{"compound": "gallium(III) nitride (GaN)", "space_group": "P63mc", "system": "ordered alloy with Al substituting for 1 of 8 Ga atoms, wurtzite structure, neutral Ga7AlN8 cell of symmetry P3m1, in shear on (10-10) along [-12-10], other stresses relaxed", "method": "GGA-PBEsol", "Cauchy shear stress at 21% shear strain [GPa]": 17.8, "Cauchy shear stress at 24.5% shear strain [GPa]": 18.9, "Cauchy shear stress at 26.7% shear strain [GPa]": 19.0, "Cauchy shear stress at 28% shear strain [GPa]": 19.0, "Cauchy shear stress at 28.9% shear strain [GPa]": 18.9}
{"compound": "Si", "space_group": "Fd-3m", "system": "ordered alloy with Zn on 1 of 16 Si sites, neutral Si15Zn cell of symmetry F-43m, in shear on (111) along [11-2], other stresses relaxed", "method": "RPBE", "Cauchy shear stress at 21% shear strain [GPa]": 5.90, "Cauchy shear stress at 24.5% shear strain [GPa]": 6.25, "Cauchy shear stress at 28% shear strain [GPa]": 6.51, "Cauchy shear stress at 31.5% shear strain [GPa]": 6.62, "Cauchy shear stress at 35% shear strain [GPa]": 6.48}